LiNaFr₂Se₂ [P-4m2] (+3% [100] uniaxial strain) was studied in PBEsol, where its strong optical absorption onset E_onset at 10 μm⁻¹ equals 3.080 eV, its power reflection coefficient at 589 nm equals 19.88 %, its refractive index n (λ = 589 nm) equals 2.592, its extinction coefficient at 589 nm equals 0.194, its refractive index n (λ = 193 nm) equals 1.358 and its extinction coefficient at 193 nm equals 1.389.

ZnCd₅STe₅ [Pmm2] was studied in r2SCAN, where its strong optical absorption onset E_onset at 10 μm⁻¹ equals 2.544 eV, its power reflection coefficient at 589 nm equals 24.91 %, its refractive index n (λ = 589 nm) equals 2.969, its extinction coefficient at 589 nm equals 0.254, its refractive index n (λ = 193 nm) equals 1.786 and its extinction coefficient at 193 nm equals 2.232.

GaAl2B2P5 [R3m] (on the lattice of GaAl2B2As5) was studied in evGW0@r2SCAN, where its strong optical absorption onset E_onset at 10 μm⁻¹ equals 3.259 eV, its power reflection coefficient at 589 nm equals 27.02 %, its refractive index n (λ = 589 nm) equals 3.165, its extinction coefficient at 589 nm equals 0.013, its refractive index n (λ = 193 nm) equals 2.128 and its extinction coefficient at 193 nm equals 3.222.

Ta₂SnO₆ [C2/c] was studied in HSE06, where its strong optical absorption onset E_onset at 10 μm⁻¹ equals 3.496 eV, its power reflection coefficient at 589 nm equals 17.11 %, its refractive index n (λ = 589 nm) equals 2.411, its extinction coefficient at 589 nm equals 0.000, its refractive index n (λ = 193 nm) equals 2.325 and its extinction coefficient at 193 nm equals 1.451. Experimentally, it has a refractive index of 2.418 (at 589 nm, middle principal value).

Within HSE06, Al₂SbP [I-42d] (pressure: 2 GPa) is found to have a strong optical absorption onset E_onset at 10 μm⁻¹ of 3.066 eV, a power reflection coefficient at 589 nm of 27.22 %, a refractive index n (λ = 589 nm) of 3.180, an extinction coefficient at 589 nm of 0.075, a refractive index n (λ = 193 nm) of 1.530 and an extinction coefficient at 193 nm of 2.808.

MgSiO₃ post-perovskite [Cmcm] (biaxial ε∥ = -3%, (001) plane) was studied in HSE06, where its strong optical absorption onset E_onset at 10 μm⁻¹ equals 9.269 eV, its power reflection coefficient at 589 nm equals 6.715 %, its refractive index n (λ = 589 nm) equals 1.700, its extinction coefficient at 589 nm equals 0.000, its refractive index n (λ = 193 nm) equals 1.810 and its extinction coefficient at 193 nm equals 0.000. When unstrained MgSiO3 (clinoenstatite) is measured, the refractive index is 1.66 (at 589 nm, single listed index).

Within HSE06, ZnTl₂F₄ [I4/mmm] is found to have a strong optical absorption onset E_onset at 10 μm⁻¹ of 5.039 eV, a power reflection coefficient at 589 nm of 7.803 %, a refractive index n (λ = 589 nm) of 1.775, an extinction coefficient at 589 nm of 0.000, a refractive index n (λ = 193 nm) of 1.902 and an extinction coefficient at 193 nm of 1.044.

GaSeCl [Pmmn] was studied in HSE06+D3, where its strong optical absorption onset E_onset at 10 μm⁻¹ equals 3.231 eV, its power reflection coefficient at 589 nm equals 19.95 %, its refractive index n (λ = 589 nm) equals 2.614, its extinction coefficient at 589 nm equals 0.043, its refractive index n (λ = 193 nm) equals 2.327 and its extinction coefficient at 193 nm equals 1.458.

IrCo₃Ti₄P₄ [P-43m] (with the lattice vectors of Ti₄Co₃IrAs₄) was studied in TASK, where its strong optical absorption onset E_onset at 10 μm⁻¹ equals 2.237 eV, its power reflection coefficient at 589 nm equals 47.56 %, its refractive index n (λ = 589 nm) equals 5.438, its extinction coefficient at 589 nm equals 0.193, its refractive index n (λ = 193 nm) equals 2.020 and its extinction coefficient at 193 nm equals 2.019.

Cu₂SiSe₃ [Cc] (biaxial ε∥ = +3%, (100) plane) was studied in r2SCAN, where its strong optical absorption onset E_onset at 10 μm⁻¹ equals 1.219 eV, its power reflection coefficient at 589 nm equals 31.51 %, its refractive index n (λ = 589 nm) equals 3.189, its extinction coefficient at 589 nm equals 1.038, its refractive index n (λ = 193 nm) equals 2.317 and its extinction coefficient at 193 nm equals 1.915.

BiZnMgSbN₄ [Pc] (biaxial ε∥ = +1%, (001) plane) was studied in PBEsol, where its strong optical absorption onset E_onset at 10 μm⁻¹ equals 1.624 eV, its power reflection coefficient at 589 nm equals 27.63 %, its refractive index n (λ = 589 nm) equals 2.544, its extinction coefficient at 589 nm equals 1.226, its refractive index n (λ = 193 nm) equals 2.050 and its extinction coefficient at 193 nm equals 1.651.

Within r2SCAN, CuBSSe [Cc] (biaxial ε∥ = +0.8%, (100) plane) is found to have a strong optical absorption onset E_onset at 10 μm⁻¹ of 2.919 eV, a power reflection coefficient at 589 nm of 27.83 %, a refractive index n (λ = 589 nm) of 3.233, an extinction coefficient at 589 nm of 0.003, a refractive index n (λ = 193 nm) of 2.723 and an extinction coefficient at 193 nm of 1.490.

Within LAK, Ba₂AsTaO₆ [Fm-3m] is found to have a strong optical absorption onset E_onset at 10 μm⁻¹ of 3.282 eV, a power reflection coefficient at 589 nm of 18.09 %, a refractive index n (λ = 589 nm) of 2.480, an extinction coefficient at 589 nm of 0.000, a refractive index n (λ = 193 nm) of 2.015 and an extinction coefficient at 193 nm of 1.455.

LiCa2AgCl6 [R3] (at 1 GPa) was studied in PBEsol, where its strong optical absorption onset E_onset at 10 μm⁻¹ equals 4.979 eV, its power reflection coefficient at 589 nm equals 10.22 %, its refractive index n (λ = 589 nm) equals 1.940, its extinction coefficient at 589 nm equals 0.000, its refractive index n (λ = 193 nm) equals 2.485 and its extinction coefficient at 193 nm equals 0.715.

SrLa2PbO6 [R-3] (on the lattice of CaLa2PbO6) was studied in HSE06, where its strong optical absorption onset E_onset at 10 μm⁻¹ equals 5.295 eV, its power reflection coefficient at 589 nm equals 10.83 %, its refractive index n (λ = 589 nm) equals 1.981, its extinction coefficient at 589 nm equals 0.000, its refractive index n (λ = 193 nm) equals 2.229 and its extinction coefficient at 193 nm equals 0.303.

Within PBEsol, SrSnO3 [P4/mbm] is found to have a strong optical absorption onset E_onset at 10 μm⁻¹ of 3.390 eV, a power reflection coefficient at 589 nm of 15.38 %, a refractive index n (λ = 589 nm) of 2.291, an extinction coefficient at 589 nm of 0.007, a refractive index n (λ = 193 nm) of 2.373 and an extinction coefficient at 193 nm of 0.874.